GdB₂ on top of SiGe (001)
functional: DFT-r2SCAN
interfacial energy per unit area (γ_int): 0.70 J m⁻²